First-principles data

In2IBr (Amm2); HSEsol; net magnetic moment μ: 0.00 μ_B/atom
LiGaS2 (Pna21); r²SCAN+rVV10; net magnetic moment μ: 0.00 μ_B/atom